amorphous HfO2 with 6.7 OH per nm², reaction C2H5S* + H* → EtSH at a full inhibitor layer of ethanethiol (bound by EtSH + OH* → C2H5S* + H2O; 3.3 per nm²), 1.19 nm² cell; transition-state theory on ωB97M-V//r2SCAN+rVV10 (remark: r2SCAN+rVV10 missed its lab check on layers' densities and losses; one patch of a glass that a learned potential made; the reference surface relaxed to a lower form); Arrhenius activation energy for the forward reaction (250 °C) 0.84 eV; log10(kf/s⁻¹) at 250 °C 4.5; log10 of the rate constant of the reverse reaction in s⁻¹ at 250 °C 12.1; Ea for desorption of the gaseous product (Arrhenius, 250 °C) 1.45 eV; log10 k in s⁻¹ for the product desorption step at 250 °C 3.3